First-principles data

When Ga$_\text{P}$ in cubic GaP (charge +1, spin 3/2, about Td symmetry, nucleus: P with 4 Ga at 2.36 Å, 6.68 Å from the atom with the most spin, mean of 12 alike) is calculated with r²SCAN on HSE06 geometries (remark: the ground state is unsure; the isotropic part lacks core polarization), the isotropic ³¹P hyperfine coupling a is -0.31 MHz and the axial ³¹P hyperfine coupling b (A∥ = a + 2b) is 0.47 MHz.